When a N-for-Se substitution in Sc<sub>2</sub>CuSe (P2<sub>1</sub>/m, monoclinic) (1 in 8) is calculated with BEEF-vdW (remark: doubtful: it includes the strain energy of another functional's geometry), the substitution energy is 0.3 eV.